DFT results

Al<sub>0.125</sub>Sc<sub>3.875</sub>C<sub>3</sub> [I-43d, cubic], chemically disordered alloy; r2SCAN; heat of formation: -0.62 eV per atom